DFT results

Crystal  Space group  System  Functional  Result
orthorhombic TaPd<sub>2</sub>  Immm  uniaxial strain ∥ [001]: -2.25%  DFT (PBEsol)  frequency of the lowest Γ-point optical mode (negative values denote imaginary frequencies) 118.1 cm^-1
tetragonal SrTa<sub>2</sub>Si<sub>2</sub>C  P4/mmm  -  LAK  calculated energy band gap 0.00 eV
CuBC4N4  P-43m  -1.5% uniaxial strain along [001]  r²SCAN+D4  frequency of the lowest Γ-point optical mode (negative values denote imaginary frequencies) 76.39 cm^-1; one-third of the trace of the high-frequency dielectric tensor 3.141; orientationally averaged refractive index in the long-wavelength limit 1.772; linear birefringence (e-ray index minus o-ray index) -0.016
cubic AlGa<sub>3</sub>N<sub>4</sub>  P-43m  -  r2SCAN meta-GGA  volume 11.2 Å³/atom